Calculated properties

We ran evGW0 on bismuth oxyselenide in I4/mmm (r2SCAN-optimized structure) and found that its calculated electronic band gap is 1.2 eV.
We ran B3LYP on BiCsGeS4 in P21/c and found that its calculated electronic band gap is 3.6 eV. As measured, BiCsGeS4 (monoclinic) has a band gap of 2.28 eV.
We ran DD-r2SCANH with spin-orbit coupling on orthorhombic cesium lead tribromide (using the r2SCAN-rVV10 relaxed structure) and found that its calculated electronic band gap is 2.3 eV.
When BaLiB9O15 in R-3c is calculated with AM05, the calculated electronic band gap is 5.9 eV.